Compound; Case; Functional; Remark; ⁶⁷Zn NMR quadrupolar coupling parameter C_Q [MHz]
non-crystalline In-Zn oxide of metal composition In:Zn = 1:5; "Zn atom (bonded to 4 O; 2.98 Å from the defect) at an O vacancy with one H 3.5 Å away (charge -1; as H on metal; the missing O was bonded to 1 In and 3 Zn; the metals nearest to the vacant site are In at 1.6 Å, Zn at 1.9 Å, Zn at 2.6 Å, Zn at 2.6 Å and Zn at 3.0 Å)"; LAK on r2SCAN geometries; "such values missed their lab check; a learned potential made the glass; metals trap two of the electrons, and in HSE06 such forms are almost never as stable as charge +1; includes a lasting rearrangement of the glass"; -22.9
non-crystalline In-Zn oxide of metal composition In:Zn = 1:2; "Zn atom (bonded to 4 O; 3.04 Å from the defect) at an O vacancy holding two H (charge 0; as two H on metals; the missing O was bonded to 2 In and 2 Zn; nearest metals In at 2.1 Å, Zn at 2.2 Å, Zn at 2.4 Å, In at 2.8 Å and Zn at 3.0 Å)"; LAK on r2SCAN geometries; "such values missed their lab check; a learned potential made the glass; includes a lasting rearrangement of the glass; the sign means little, as η is near 1"; -16.5